First-principles data

Zr3TiC4 [C2/m, monoclinic], dilute Cu impurity / r2SCAN / heat of solution of Cu 1.28 eV / heat of solution of Cu at saturation 1.28 eV / change of volume by one atom of Cu 10.1 Å³ / excess of the heat at saturation over that from the element 0.00 eV
Hf19Os25Ga11 [I4, tetragonal], dilute Cu impurity / r2SCAN / heat of solution of Cu 1.21 eV / heat of solution of Cu at saturation 1.21 eV
orthorhombic Mo2C, dilute Cu impurity / r2SCAN / heat of solution of Cu 1.55 eV / heat of solution of Cu at saturation 1.55 eV / change of volume by one atom of Cu -1.9 Å³ / excess of the heat at saturation over that from the element 0.00 eV
HfZrCN [R3m], dilute Cu solute / r2SCAN / heat of solution of Cu 2.11 eV / heat of solution of Cu at saturation 2.11 eV / change of volume by one atom of Cu -0.5 Å³ / excess of the heat at saturation over that from the element 0.00 eV
Hf4NbC4N [Cm, monoclinic], dilute Cu impurity / r2SCAN / heat of solution of Cu 3.37 eV / heat of solution of Cu at saturation 3.37 eV / change of volume by one atom of Cu 2.1 Å³ / excess of the heat at saturation over that from the element 0.00 eV
MgTi4C2N3 [Immm], dilute Cu solute / r2SCAN / heat of solution of Cu 3.68 eV / heat of solution of Cu at saturation 3.79 eV / change of volume by one atom of Cu 0.5 Å³ / excess of the heat at saturation over that from the element 0.11 eV
rock-salt HfC, dilute Cu impurity / r2SCAN / heat of solution of Cu 2.15 eV / heat of solution of Cu at saturation 2.20 eV / change of volume by one atom of Cu 9.6 Å³ / excess of the heat at saturation over that from the element 0.05 eV
VB2 [I41/amd, tetragonal], dilute Cu impurity / r2SCAN / heat of solution of Cu 1.18 eV / heat of solution of Cu at saturation 1.18 eV / change of volume by one atom of Cu 1.2 Å³ / excess of the heat at saturation over that from the element 0.00 eV
Zr3Ge2 [P4/mbm, tetragonal], dilute Cu impurity / r2SCAN / heat of solution of Cu 0.61 eV / heat of solution of Cu at saturation 0.69 eV / change of volume by one atom of Cu -1.5 Å³ / excess of the heat at saturation over that from the element 0.07 eV
Ti13C12 [R-3], dilute Cu solute / r2SCAN / heat of solution of Cu 2.64 eV / heat of solution of Cu at saturation 2.64 eV / change of volume by one atom of Cu 9.3 Å³ / excess of the heat at saturation over that from the element 0.00 eV
CaZr3C2N2 [R-3m, rhombohedral], dilute Cu impurity / r2SCAN / heat of solution of Cu 2.46 eV / heat of solution of Cu at saturation 2.71 eV / change of volume by one atom of Cu 10.9 Å³ / excess of the heat at saturation over that from the element 0.25 eV
HfTiNbC3 [Imm2, orthorhombic], dilute Cu impurity / r2SCAN / heat of solution of Cu 2.51 eV / heat of solution of Cu at saturation 2.51 eV / change of volume by one atom of Cu 8.7 Å³ / excess of the heat at saturation over that from the element 0.00 eV
HfTaC [P3m1, trigonal], dilute Cu impurity / r2SCAN / heat of solution of Cu 2.35 eV / heat of solution of Cu at saturation 2.56 eV / change of volume by one atom of Cu 11.5 Å³ / excess of the heat at saturation over that from the element 0.21 eV
Mn2Co3IrSi2 [Pn-3m, cubic], dilute Cu impurity / r2SCAN / heat of solution of Cu 0.84 eV / heat of solution of Cu at saturation 0.84 eV / change of volume by one atom of Cu 5.3 Å³ / excess of the heat at saturation over that from the element 0.00 eV
TaCoB2 [Pnma], dilute Cu solute / r2SCAN / heat of solution of Cu 0.68 eV / heat of solution of Cu at saturation 0.68 eV / change of volume by one atom of Cu 1.3 Å³ / excess of the heat at saturation over that from the element 0.00 eV
Sc2Ti6N7 [P4332], dilute Cu solute / r2SCAN / heat of solution of Cu 3.28 eV / heat of solution of Cu at saturation 3.35 eV / change of volume by one atom of Cu 10.8 Å³ / excess of the heat at saturation over that from the element 0.07 eV